First-principles data

PET-OMat-S (machine-learned potential) run on rhombohedral ordered K2S0.5Te0.5 (R-3m, rhombohedral) finished: formation energy from the elements = -1.04 eV/atom
HSE06 run on hexagonal Al2 O3 (P6_3/mmc, hexagonal) finished: calculated E_g = 6.25 eV [experimental value: Al2 O3 (phase not stated): band gap = 9.0 eV]
PBEsol run on rhombohedral C1 In1 Sc2 (R3m, rhombohedral) finished: lowest optical phonon frequency at Γ (imaginary shown as negative) = 72.59 cm^-1
LDA run on Mo2BSi (P63/mmc), on the lattice of Mo2BGe finished: density of electronic states g(E) within roughly 0.2 eV on either side of the Fermi level = 0.530 states/eV per atom
HSEsol run on hexagonal Au1 Pr1 Sn1 (P6_3mc, hexagonal) finished: magnetic moment = 0.67 Bohr magnetons per atom
r²SCAN run on In4NAs3 (Cm) finished: average volume per atom = 24.7 A^3/atom
HSE12s run on tetragonal Ge1 O8 Zr3 (I-42m, tetragonal), biaxially strained by +2% in the (110) plane finished: calculated min. direct gap = 6.188 eV
EAM (force field) run on orthorhombic Au1 Co2 Fe2 Ti1 (Imm2, orthorhombic), (001)-plane biaxial strain: +2%, cell clamped out of plane (remark: without LO-TO splitting) finished: highest phonon wavenumber at q = 0 (without LO–TO splitting) = 385 cm^-1